Within r²SCAN, Zr on Sc's site in cubic Sc2O3 (Ia-3) (charge -1, on the Sc site with 6 O at 2.08 to 2.16 Å) (remark: such values missed their lab check, which had only other elements) is found to have an initial-state Sc 2p binding-energy shift from the perfect crystal (one atom 3.8 Å from the defect's centre) of -0.38 eV.